Computed values

With LDA, we obtain for PbCl2 (P4_2/mnm) a CBM effective mass of 0.59 m₀. Calculations on In3GaAs4 (P3m1) with MACE-MPA-0 (machine-learned potential) yield a volume of 28 A^3/atom.